Simulation summary

BuSH adsorbed on β-Si3N4(0001) with 6.0 NH2 and 6.0 NH per nm², coverage 0.67 per nm², intact by ωB97M-V//r2SCAN+rVV10 (remark: not checked against measurements) => adsorption energy (negative if bound) -0.55 eV